Calculated properties

Task: estimate the PET-MAD, harmonic, on a structure that the potential relaxed and DFT didn't result for Sc2Ag3Ge3 [Amm2].
Answer: MLIP-predicted lowest ω$_{opt}$(Γ) (< 0 if imaginary) 7 cm^-1, ω$_{max}$(Γ) (MLIP, no LO-TO splitting) 255 cm^-1, lowest phonon frequency at cell-doubling wavevectors from a machine-learning potential (negative if imaginary) 4 cm^-1, largest imaginary phonon frequency from a machine-learning potential (given as negative, 0 if none) 0 cm^-1, highest phonon wavenumber calculated with a machine-learning force field 255 cm^-1 and ⟨ω$_{ph}$⟩ (ML potential) 139 cm^-1

Q: What does PET-MAD, harmonic, on a structure that the potential relaxed and DFT didn't give for RuAu$_{2}$Te$_{3}$ [Cm]?
A: The MLIP-predicted lowest ω$_{opt}$(Γ) (< 0 if imaginary) is -1 cm^-1, the ω$_{max}$(Γ) (MLIP, no LO-TO splitting) is 226 cm^-1, the lowest phonon frequency at cell-doubling wavevectors from a machine-learning potential (negative if imaginary) is -3 cm^-1 and the highest phonon wavenumber calculated with a machine-learning force field is 226 cm^-1.

Task: estimate the PET-MAD, harmonic, on a structure that the potential relaxed and DFT didn't result for Hf$_{2}$Au$_{2}$O$_{5}$ [C2/m].
Answer: MLIP-predicted lowest ω$_{opt}$(Γ) (< 0 if imaginary) 4 cm^-1, ω$_{max}$(Γ) (MLIP, no LO-TO splitting) 800 cm^-1, lowest phonon frequency at cell-doubling wavevectors from a machine-learning potential (negative if imaginary) -7 cm^-1, largest imaginary phonon frequency from a machine-learning potential (given as negative, 0 if none) -9 cm^-1 and highest phonon wavenumber calculated with a machine-learning force field 801 cm^-1

Task: estimate the PET-MAD, harmonic, on a structure that the potential relaxed and DFT didn't result for NbTaSi$_{2}$N$_{6}$ [C2/c].
Answer: MLIP-predicted lowest ω$_{opt}$(Γ) (< 0 if imaginary) 94 cm^-1, ω$_{max}$(Γ) (MLIP, no LO-TO splitting) 1051 cm^-1, lowest phonon frequency at cell-doubling wavevectors from a machine-learning potential (negative if imaginary) 67 cm^-1, largest imaginary phonon frequency from a machine-learning potential (given as negative, 0 if none) 0 cm^-1, highest phonon wavenumber calculated with a machine-learning force field 1092 cm^-1 and ⟨ω$_{ph}$⟩ (ML potential) 497 cm^-1

Q: What does PET-MAD, harmonic, on a structure that the potential relaxed and DFT didn't give for WSn$_{2}$O$_{7}$ [P2$_{1}$]?
A: The MLIP-predicted lowest ω$_{opt}$(Γ) (< 0 if imaginary) is 26 cm^-1, the ω$_{max}$(Γ) (MLIP, no LO-TO splitting) is 1006 cm^-1, the lowest phonon frequency at cell-doubling wavevectors from a machine-learning potential (negative if imaginary) is 11 cm^-1, the largest imaginary phonon frequency from a machine-learning potential (given as negative, 0 if none) is 0 cm^-1, the highest phonon wavenumber calculated with a machine-learning force field is 1015 cm^-1 and the ⟨ω$_{ph}$⟩ (ML potential) is 386 cm^-1.

Q: What does PET-MAD, harmonic, on a structure that the potential relaxed and DFT didn't give for InGeSi [Cmcm]?
A: The MLIP-predicted lowest ω$_{opt}$(Γ) (< 0 if imaginary) is 1 cm^-1, the ω$_{max}$(Γ) (MLIP, no LO-TO splitting) is 500 cm^-1, the lowest phonon frequency at cell-doubling wavevectors from a machine-learning potential (negative if imaginary) is -8 cm^-1, the largest imaginary phonon frequency from a machine-learning potential (given as negative, 0 if none) is -8 cm^-1 and the highest phonon wavenumber calculated with a machine-learning force field is 500 cm^-1.

Q: What does PET-MAD, harmonic, on a structure that the potential relaxed and DFT didn't give for CuGe$_{3}$ [P$\bar{3}$m1]?
A: The MLIP-predicted lowest ω$_{opt}$(Γ) (< 0 if imaginary) is 7 cm^-1, the ω$_{max}$(Γ) (MLIP, no LO-TO splitting) is 287 cm^-1, the lowest phonon frequency at cell-doubling wavevectors from a machine-learning potential (negative if imaginary) is 3 cm^-1, the largest imaginary phonon frequency from a machine-learning potential (given as negative, 0 if none) is 0 cm^-1, the highest phonon wavenumber calculated with a machine-learning force field is 287 cm^-1 and the ⟨ω$_{ph}$⟩ (ML potential) is 177 cm^-1.

Q: What does PET-OMat, harmonic, on a structure that the potential relaxed and DFT didn't give for Pd$_{3}$Nd$_{2}$Sb$_{4}$ [P4/nmm]?
A: The MLIP-predicted lowest ω$_{opt}$(Γ) (< 0 if imaginary) is 22 cm^-1, the ω$_{max}$(Γ) (MLIP, no LO-TO splitting) is 204 cm^-1, the lowest phonon frequency at cell-doubling wavevectors from a machine-learning potential (negative if imaginary) is 11 cm^-1, the largest imaginary phonon frequency from a machine-learning potential (given as negative, 0 if none) is 0 cm^-1, the highest phonon wavenumber calculated with a machine-learning force field is 208 cm^-1 and the ⟨ω$_{ph}$⟩ (ML potential) is 102 cm^-1.

Q: What does PET-MAD, harmonic, on a structure that the potential relaxed and DFT didn't give for GaNiTe$_{2}$ [P3m1]?
A: The MLIP-predicted lowest ω$_{opt}$(Γ) (< 0 if imaginary) is 58 cm^-1, the ω$_{max}$(Γ) (MLIP, no LO-TO splitting) is 224 cm^-1, the lowest phonon frequency at cell-doubling wavevectors from a machine-learning potential (negative if imaginary) is 16 cm^-1, the largest imaginary phonon frequency from a machine-learning potential (given as negative, 0 if none) is 0 cm^-1, the highest phonon wavenumber calculated with a machine-learning force field is 246 cm^-1 and the ⟨ω$_{ph}$⟩ (ML potential) is 133 cm^-1.

Q: What does PET-MAD, harmonic, on a structure that the potential relaxed and DFT didn't give for Bi$_{4}$Ag$_{2}$PdLa$_{2}$ [P4/nmm]?
A: The MLIP-predicted lowest ω$_{opt}$(Γ) (< 0 if imaginary) is -5 cm^-1, the ω$_{max}$(Γ) (MLIP, no LO-TO splitting) is 160 cm^-1, the lowest phonon frequency at cell-doubling wavevectors from a machine-learning potential (negative if imaginary) is -11 cm^-1, the largest imaginary phonon frequency from a machine-learning potential (given as negative, 0 if none) is -11 cm^-1 and the highest phonon wavenumber calculated with a machine-learning force field is 160 cm^-1.

Q: What does PET-MAD, harmonic, on a structure that the potential relaxed and DFT didn't give for Sr3La2Sb4 [P41212]?
A: The MLIP-predicted lowest ω$_{opt}$(Γ) (< 0 if imaginary) is 19 cm^-1, the ω$_{max}$(Γ) (MLIP, no LO-TO splitting) is 151 cm^-1, the lowest phonon frequency at cell-doubling wavevectors from a machine-learning potential (negative if imaginary) is 18 cm^-1, the largest imaginary phonon frequency from a machine-learning potential (given as negative, 0 if none) is 0 cm^-1, the highest phonon wavenumber calculated with a machine-learning force field is 155 cm^-1 and the ⟨ω$_{ph}$⟩ (ML potential) is 92 cm^-1.

Task: estimate the PET-MAD, harmonic, on a structure that the potential relaxed and DFT didn't result for NiTi2Te5 [Cmcm].
Answer: MLIP-predicted lowest ω$_{opt}$(Γ) (< 0 if imaginary) 25 cm^-1, ω$_{max}$(Γ) (MLIP, no LO-TO splitting) 265 cm^-1, lowest phonon frequency at cell-doubling wavevectors from a machine-learning potential (negative if imaginary) 9 cm^-1, largest imaginary phonon frequency from a machine-learning potential (given as negative, 0 if none) 0 cm^-1, highest phonon wavenumber calculated with a machine-learning force field 265 cm^-1 and ⟨ω$_{ph}$⟩ (ML potential) 129 cm^-1

Task: estimate the PET-MAD, harmonic, on a structure that the potential relaxed and DFT didn't result for NiMg$_{2}$P$_{2}$ [Immm].
Answer: MLIP-predicted lowest ω$_{opt}$(Γ) (< 0 if imaginary) 118 cm^-1, ω$_{max}$(Γ) (MLIP, no LO-TO splitting) 388 cm^-1, lowest phonon frequency at cell-doubling wavevectors from a machine-learning potential (negative if imaginary) 69 cm^-1, largest imaginary phonon frequency from a machine-learning potential (given as negative, 0 if none) 0 cm^-1, highest phonon wavenumber calculated with a machine-learning force field 397 cm^-1 and ⟨ω$_{ph}$⟩ (ML potential) 241 cm^-1

Q: What does PET-MAD, harmonic, on a structure that the potential relaxed and DFT didn't give for GaSi5 [Cmce]?
A: The MLIP-predicted lowest ω$_{opt}$(Γ) (< 0 if imaginary) is -33 cm^-1, the ω$_{max}$(Γ) (MLIP, no LO-TO splitting) is 512 cm^-1, the lowest phonon frequency at cell-doubling wavevectors from a machine-learning potential (negative if imaginary) is -34 cm^-1, the largest imaginary phonon frequency from a machine-learning potential (given as negative, 0 if none) is -34 cm^-1 and the highest phonon wavenumber calculated with a machine-learning force field is 512 cm^-1.

Q: What does PET-MAD, harmonic, on a structure that the potential relaxed and DFT didn't give for Bi$_{4}$Sn$_{3}$Ba$_{3}$ [P2$_{1}$/m]?
A: The MLIP-predicted lowest ω$_{opt}$(Γ) (< 0 if imaginary) is 19 cm^-1, the ω$_{max}$(Γ) (MLIP, no LO-TO splitting) is 153 cm^-1, the lowest phonon frequency at cell-doubling wavevectors from a machine-learning potential (negative if imaginary) is 11 cm^-1, the largest imaginary phonon frequency from a machine-learning potential (given as negative, 0 if none) is 0 cm^-1, the highest phonon wavenumber calculated with a machine-learning force field is 153 cm^-1 and the ⟨ω$_{ph}$⟩ (ML potential) is 73 cm^-1.

Q: What does PET-MAD, harmonic, on a structure that the potential relaxed and DFT didn't give for Cu2RuS3 [Pca21]?
A: The MLIP-predicted lowest ω$_{opt}$(Γ) (< 0 if imaginary) is 22 cm^-1, the ω$_{max}$(Γ) (MLIP, no LO-TO splitting) is 399 cm^-1, the lowest phonon frequency at cell-doubling wavevectors from a machine-learning potential (negative if imaginary) is 9 cm^-1, the largest imaginary phonon frequency from a machine-learning potential (given as negative, 0 if none) is 0 cm^-1, the highest phonon wavenumber calculated with a machine-learning force field is 399 cm^-1 and the ⟨ω$_{ph}$⟩ (ML potential) is 221 cm^-1.

Task: estimate the PET-MAD, harmonic, on a structure that the potential relaxed and DFT didn't result for Rb5ZnGeBr3 [Cmcm].
Answer: MLIP-predicted lowest ω$_{opt}$(Γ) (< 0 if imaginary) -6 cm^-1, ω$_{max}$(Γ) (MLIP, no LO-TO splitting) 293 cm^-1, lowest phonon frequency at cell-doubling wavevectors from a machine-learning potential (negative if imaginary) -22 cm^-1, largest imaginary phonon frequency from a machine-learning potential (given as negative, 0 if none) -22 cm^-1 and highest phonon wavenumber calculated with a machine-learning force field 293 cm^-1

Task: estimate the PET-MAD, harmonic, on a structure that the potential relaxed and DFT didn't result for ZrBi$_{2}$O$_{5}$ [Pnma].
Answer: MLIP-predicted lowest ω$_{opt}$(Γ) (< 0 if imaginary) 31 cm^-1, ω$_{max}$(Γ) (MLIP, no LO-TO splitting) 798 cm^-1, lowest phonon frequency at cell-doubling wavevectors from a machine-learning potential (negative if imaginary) 18 cm^-1 and highest phonon wavenumber calculated with a machine-learning force field 798 cm^-1

Task: estimate the PET-MAD, harmonic, on a structure that the potential relaxed and DFT didn't result for BiGeS$_{4}$ [P2$_{1}$2$_{1}$2].
Answer: MLIP-predicted lowest ω$_{opt}$(Γ) (< 0 if imaginary) 22 cm^-1, ω$_{max}$(Γ) (MLIP, no LO-TO splitting) 481 cm^-1, lowest phonon frequency at cell-doubling wavevectors from a machine-learning potential (negative if imaginary) 8 cm^-1, largest imaginary phonon frequency from a machine-learning potential (given as negative, 0 if none) 0 cm^-1, highest phonon wavenumber calculated with a machine-learning force field 481 cm^-1 and ⟨ω$_{ph}$⟩ (ML potential) 197 cm^-1

Q: What does PET-MAD, harmonic, on a structure that the potential relaxed and DFT didn't give for Sn$_{2}$Al$_{2}$BeN$_{4}$ [Pmn2$_{1}$]?
A: The MLIP-predicted lowest ω$_{opt}$(Γ) (< 0 if imaginary) is 25 cm^-1, the ω$_{max}$(Γ) (MLIP, no LO-TO splitting) is 850 cm^-1, the lowest phonon frequency at cell-doubling wavevectors from a machine-learning potential (negative if imaginary) is -6 cm^-1 and the highest phonon wavenumber calculated with a machine-learning force field is 882 cm^-1.

Q: What does PET-MAD, harmonic, on a structure that the potential relaxed and DFT didn't give for Zr2GeO2 [Pmma]?
A: The MLIP-predicted lowest ω$_{opt}$(Γ) (< 0 if imaginary) is -54 cm^-1, the ω$_{max}$(Γ) (MLIP, no LO-TO splitting) is 676 cm^-1, the lowest phonon frequency at cell-doubling wavevectors from a machine-learning potential (negative if imaginary) is -54 cm^-1, the largest imaginary phonon frequency from a machine-learning potential (given as negative, 0 if none) is -54 cm^-1 and the highest phonon wavenumber calculated with a machine-learning force field is 807 cm^-1.

Q: What does a learned potential, harmonic, on a structure that the potential relaxed and DFT didn't give for Ba$_{2}$Cs$_{2}$OTe$_{2}$ [I4/mmm]?
A: The MLIP-predicted lowest ω$_{opt}$(Γ) (< 0 if imaginary) is 44 cm^-1, the ω$_{max}$(Γ) (MLIP, no LO-TO splitting) is 189 cm^-1, the lowest phonon frequency at cell-doubling wavevectors from a machine-learning potential (negative if imaginary) is 12 cm^-1, the largest imaginary phonon frequency from a machine-learning potential (given as negative, 0 if none) is 0 cm^-1, the highest phonon wavenumber calculated with a machine-learning force field is 328 cm^-1 and the ⟨ω$_{ph}$⟩ (ML potential) is 94 cm^-1.

Q: What does PET-OMat, harmonic, on a structure that the potential relaxed and DFT didn't give for YLa$_{5}$Ge$_{4}$ [R3]?
A: The MLIP-predicted lowest ω$_{opt}$(Γ) (< 0 if imaginary) is 43 cm^-1, the ω$_{max}$(Γ) (MLIP, no LO-TO splitting) is 164 cm^-1, the lowest phonon frequency at cell-doubling wavevectors from a machine-learning potential (negative if imaginary) is 25 cm^-1, the largest imaginary phonon frequency from a machine-learning potential (given as negative, 0 if none) is 0 cm^-1, the highest phonon wavenumber calculated with a machine-learning force field is 165 cm^-1 and the ⟨ω$_{ph}$⟩ (ML potential) is 104 cm^-1.

Task: estimate the PET-MAD, harmonic, on a structure that the potential relaxed and DFT didn't result for AlZn$_{3}$As$_{3}$ [P3m1].
Answer: MLIP-predicted lowest ω$_{opt}$(Γ) (< 0 if imaginary) -19 cm^-1, ω$_{max}$(Γ) (MLIP, no LO-TO splitting) 346 cm^-1, lowest phonon frequency at cell-doubling wavevectors from a machine-learning potential (negative if imaginary) -19 cm^-1, largest imaginary phonon frequency from a machine-learning potential (given as negative, 0 if none) -19 cm^-1 and highest phonon wavenumber calculated with a machine-learning force field 364 cm^-1

Task: estimate the PET-MAD, harmonic, on a structure that the potential relaxed and DFT didn't result for TaSnO$_{4}$ [C2/c].
Answer: MLIP-predicted lowest ω$_{opt}$(Γ) (< 0 if imaginary) 64 cm^-1, ω$_{max}$(Γ) (MLIP, no LO-TO splitting) 790 cm^-1, lowest phonon frequency at cell-doubling wavevectors from a machine-learning potential (negative if imaginary) 35 cm^-1, largest imaginary phonon frequency from a machine-learning potential (given as negative, 0 if none) 0 cm^-1, highest phonon wavenumber calculated with a machine-learning force field 805 cm^-1 and ⟨ω$_{ph}$⟩ (ML potential) 342 cm^-1

Q: What does PET-MAD, harmonic, on a structure that the potential relaxed and DFT didn't give for TaGe$_{9}$ [Cmcm]?
A: The MLIP-predicted lowest ω$_{opt}$(Γ) (< 0 if imaginary) is 7 cm^-1, the ω$_{max}$(Γ) (MLIP, no LO-TO splitting) is 295 cm^-1, the lowest phonon frequency at cell-doubling wavevectors from a machine-learning potential (negative if imaginary) is -66 cm^-1, the largest imaginary phonon frequency from a machine-learning potential (given as negative, 0 if none) is -66 cm^-1 and the highest phonon wavenumber calculated with a machine-learning force field is 295 cm^-1.

Task: estimate the PET-MAD, harmonic, on a structure that the potential relaxed and DFT didn't result for Mg$_{2}$SrO$_{3}$ [Immm].
Answer: MLIP-predicted lowest ω$_{opt}$(Γ) (< 0 if imaginary) 118 cm^-1, ω$_{max}$(Γ) (MLIP, no LO-TO splitting) 575 cm^-1, lowest phonon frequency at cell-doubling wavevectors from a machine-learning potential (negative if imaginary) 71 cm^-1, largest imaginary phonon frequency from a machine-learning potential (given as negative, 0 if none) 0 cm^-1, highest phonon wavenumber calculated with a machine-learning force field 688 cm^-1 and ⟨ω$_{ph}$⟩ (ML potential) 345 cm^-1

Q: What does PET-OMat, harmonic, on a structure that the potential relaxed and DFT didn't give for InCr2BS6 [Pnma]?
A: The MLIP-predicted lowest ω$_{opt}$(Γ) (< 0 if imaginary) is 64 cm^-1, the ω$_{max}$(Γ) (MLIP, no LO-TO splitting) is 678 cm^-1, the lowest phonon frequency at cell-doubling wavevectors from a machine-learning potential (negative if imaginary) is 38 cm^-1, the largest imaginary phonon frequency from a machine-learning potential (given as negative, 0 if none) is 0 cm^-1, the highest phonon wavenumber calculated with a machine-learning force field is 685 cm^-1 and the ⟨ω$_{ph}$⟩ (ML potential) is 268 cm^-1.

Task: estimate the PET-MAD, harmonic, on a structure that the potential relaxed and DFT didn't result for PtBa$_{2}$SiO$_{6}$ [Ima2].
Answer: MLIP-predicted lowest ω$_{opt}$(Γ) (< 0 if imaginary) 68 cm^-1, ω$_{max}$(Γ) (MLIP, no LO-TO splitting) 954 cm^-1, lowest phonon frequency at cell-doubling wavevectors from a machine-learning potential (negative if imaginary) 28 cm^-1, largest imaginary phonon frequency from a machine-learning potential (given as negative, 0 if none) 0 cm^-1, highest phonon wavenumber calculated with a machine-learning force field 987 cm^-1 and ⟨ω$_{ph}$⟩ (ML potential) 365 cm^-1

Q: What does PET-OMat, harmonic, on a structure that the potential relaxed and DFT didn't give for FeP$_{3}$N$_{6}$ [Ibam]?
A: The MLIP-predicted lowest ω$_{opt}$(Γ) (< 0 if imaginary) is 108 cm^-1, the ω$_{max}$(Γ) (MLIP, no LO-TO splitting) is 1091 cm^-1, the lowest phonon frequency at cell-doubling wavevectors from a machine-learning potential (negative if imaginary) is 114 cm^-1, the largest imaginary phonon frequency from a machine-learning potential (given as negative, 0 if none) is 0 cm^-1, the highest phonon wavenumber calculated with a machine-learning force field is 1091 cm^-1 and the ⟨ω$_{ph}$⟩ (ML potential) is 572 cm^-1.

Task: estimate the PET-MAD, harmonic, on a structure that the potential relaxed and DFT didn't result for GeTeSe$_{4}$ [P2$_{1}$/m].
Answer: MLIP-predicted lowest ω$_{opt}$(Γ) (< 0 if imaginary) 25 cm^-1, ω$_{max}$(Γ) (MLIP, no LO-TO splitting) 299 cm^-1, lowest phonon frequency at cell-doubling wavevectors from a machine-learning potential (negative if imaginary) 10 cm^-1, largest imaginary phonon frequency from a machine-learning potential (given as negative, 0 if none) 0 cm^-1, highest phonon wavenumber calculated with a machine-learning force field 300 cm^-1 and ⟨ω$_{ph}$⟩ (ML potential) 133 cm^-1

Task: estimate the PET-MAD, harmonic, on a structure that the potential relaxed and DFT didn't result for In$_{2}$B$_{3}$ [C2/m].
Answer: MLIP-predicted lowest ω$_{opt}$(Γ) (< 0 if imaginary) -3 cm^-1, ω$_{max}$(Γ) (MLIP, no LO-TO splitting) 985 cm^-1, lowest phonon frequency at cell-doubling wavevectors from a machine-learning potential (negative if imaginary) -3 cm^-1 and highest phonon wavenumber calculated with a machine-learning force field 997 cm^-1